* CHf4N3 (Pm-3m), -0.5% (001) biaxial strain: PET-MAD-S 1.6 (machine-learned potential) E_strained − E_unstrained 1.185 meV/atom, average in-plane normal stress (+ tensile, − compressive) -3.245 GPa
* Mg3H4O5 (P-3m1), +1.6% uniaxial strain along [1-100]: MACE-MPA-0+D3(BJ) (machine-learned potential) E_strained − E_unstrained 1.189 meV/atom, uniaxial stress (tension positive) 2.825 GPa
* GePd2Si (P2_1/m), +2.25% (010) biaxial strain, out-of-plane dimension fixed: SevenNet-l3i5 (machine-learned potential) E_strained − E_unstrained 13.00 meV/atom, average in-plane normal stress (+ tensile, − compressive) 5.468 GPa
* GeSSn4Te4 (R3m), +1% (11-20) biaxial strain: DFT-PBE E_strained − E_unstrained 0.992 meV/atom, average in-plane normal stress (+ tensile, − compressive) 0.555 GPa
* BaAuInAs2 (P3m1), +3% uniaxial strain along [0001]: MACE-MPA-0 (machine-learned potential) E_strained − E_unstrained 3.019 meV/atom, uniaxial stress (tension positive) 1.119 GPa
* 24R-CSi, +1.6% (10-10) biaxial strain: DFT-PBE E_strained − E_unstrained 8.608 meV/atom, average in-plane normal stress (+ tensile, − compressive) 8.077 GPa
* BaCaO6Ti2 (P4mm), +1.5% (001) biaxial strain: rigid-ion Morse (force field) (remark: doubtful) E_strained − E_unstrained 4.140 meV/atom, average in-plane normal stress (+ tensile, − compressive) 3.561 GPa
* Zn2PCl (P3m1), +2% biaxial strain in the (0001) plane: PBEsol+D3(BJ) E_strained − E_unstrained 7.605 meV/atom, average in-plane normal stress (+ tensile, − compressive) 2.861 GPa